First-principles data

crystal  space group  case  method  result
TaMgN2  R-3m, #166  (10-17) face  DFT-r2SCAN  work function 3.2 eV
CaLa2ThB4O12  P-1, #2  -  DFT-r2SCAN  bulk modulus 105 GPa
Sn3Li10Na2Sb  P4/mmm, #123  -  r²SCAN, from the optical spectrum  plasma energy of the free electrons 4.12 eV
SnO (tin monoxide)  R-3, #148  (3-1-21) face  DFT-r2SCAN  surface energy 0.3 J/m²
ZrNb2C3  I4/mmm  spin-orbit: if heavy  linear response in r²SCAN  electron-phonon coupling λ 0.98
NiHgO2  R-3m, #166  temperature: 300  r²SCAN+U  share of the heat-carrying phonons' scattering that is by four-phonon collisions at 300 K by the Boltzmann equation in r2SCAN+U 8.8 %; free path beyond which half of the heat is carried at 300 K by the Boltzmann equation in r2SCAN+U 61.7 nm
Ti5B4C3  P-3m1, #164  -  DFT-r2SCAN  resistivity at 300 K 12 μΩ cm
SnPtO4  Pnma, #62  temperature: 300  DFT-HSE06  lattice thermal conductivity along c at 300 K by the Boltzmann equation in HSE06 7.69 W/(m K)